Q: What does r²SCAN+rVV10 give for GaNaGeSe4 in I-4?
A: The G-modulus is 12 GPa and the elastic modulus is 31 GPa.

Task: estimate the HSE06+D3 result for Cs2NaLi4SbTe2 in P4/nmm.
Answer: calculated bandgap 1.79 eV

Task: estimate the DFT-r2SCAN result for Li2Hf3Te7 in R3.
Answer: G-modulus 16 GPa and elastic modulus 40 GPa

Q: What does DFT-HSE06 give for Ta3GdO9 in P2_1/m?
A: The calculated smallest direct band-gap energy Eg,dir is 5.05 eV.

Task: estimate the r²SCAN+rVV10 result for KTi6Bi4Sb4 in P6/mmm.
Answer: calculated bandgap 0.00 eV

Task: estimate the DFT-HSE06 result for trigonal Bi2Ge2Te5.
Answer: calculated smallest direct band-gap energy Eg,dir 1.03 eV and calculated energy gap including spin-orbit interaction 0.12 eV

Task: estimate the DFT-r2SCAN result for the (010) surface of W3Al2N6 in Cmcm (remark: perhaps lowered by a distortion).
Answer: surface energy 2.65 J m⁻²

Q: What does DFT-r2SCAN give for BeGeAs2 in P4_12_12?
A: The G-modulus is 42 GPa and the elastic modulus is 104 GPa.

Task: estimate the DFT-HSE06 result for Ti6C2N in P4_2/mnm.
Answer: calculated bandgap 0.00 eV

Task: estimate the G₀W₀@r²SCAN (with r²SCAN's spin-orbit coupling added) result for MoTiHfO7 in P2_1/m.
Answer: minimum vertical band gap from one-shot GW with spin-orbit coupling 3.91 eV and calculated offset of the smallest direct gap above the band gap in G0W0 with SOC 0.00 eV

Q: What does DFT-r2SCAN give for InCu2Ca in Fm-3m?
A: The average volume per atom is 18.3 Å3/atom.

Task: estimate the DFT-r2SCAN result for the (0001) surface of corundum-type Ta2Mg4O9.
Answer: ionization potential (IP) 5.65 eV

Q: What does DFT-r2SCAN give for Pt2Ta4C3 in P-3m1?
A: The D_calc is 16.20 g cm⁻³, the signed distance to the hull of all other phases (positive above) is 106 meV/atom, the E_coh is 7.96 eV atom⁻¹ and the Fermi-level density of states is 0.37 per eV per atom.

Q: What does r²SCAN+rVV10 give for the (110) surface of Ir2CsB2 in Fddd?
A: The workfunction is 3.14 eV.

Q: What does DFT-r2SCAN give for Zr15Hf4ScLiO39 in P1?
A: The calculated bandgap is 1.52 eV.

Task: estimate the DFT-r2SCAN result for the V_N^{0} defect in Zr5N6 in C2/m.
Answer: change in net magnetic moment per vacancy 0.00 Bohr magnetons

Task: estimate the r²SCANh result for InBe8Mg7S16 in P2.
Answer: calculated energy gap including spin-orbit interaction 1.87 eV, D_calc 2.47 g cm⁻³ and signed distance to the hull of all other phases (positive above) 93 meV/atom

Q: What does DFT-PBEsol give for Sm63Fr in Fm-3m?
A: The G-modulus is 23 GPa and the elastic modulus is 57 GPa.

Q: What does DFT-r2SCAN give for the (01-1) surface of AlLaI6 in P-1 (remark: perhaps lowered by a distortion)?
A: The surface energy is 0.07 J m⁻².

Q: What does DFT-r2SCAN give for WMo14 in I4/m?
A: The G-modulus is 129 GPa and the elastic modulus is 334 GPa.

Task: estimate the DFT-PBEsol result for AlPt5Si in P4/mmm.
Answer: average volume per atom 14.9 Å3/atom

Q: What does DFT-r2SCAN give for Sn4Ir3O14 in Cmmm (remark: the magnetic order is undecided)?
A: The maximum local magnetic moment is 0.18 Bohr magnetons, the saturation magnetisation μ_0M_s is 0.00 T, the magnitude of the spin polarization at the Fermi level is 0.00 % and the magnetic energy difference ΔE = E_other − EFM (lowest-energy other order) is -3 meV per magnetic atom.

Q: What does DFT-HSE06 give for LiAlSi2N4 in Pmn21?
A: The calculated bandgap is 5.65 eV.

Task: estimate the evGW0 result for Cd2Sr2P2Se in R-3m.
Answer: calculated bandgap 2.09 eV